We ran r2SCAN ΔSCF on an Ag atom occupying a Zr lattice site (Ag_Zr) in m-zirconia (charge -1, atom: Ag with 4 O at 1.96 to 2.04 Å, part of the defect) (remark: such values missed their lab check, which had only other elements; less sure, as charge may have moved towards the hole) and found that its core-level Ag 3d binding-energy shift (relative to Ag on Zr's site at charge -3) is 4.03 eV and its final-state (screening) part of the Ag 3d shift (relative to Ag on Zr's site at charge -3) is -1.92 eV.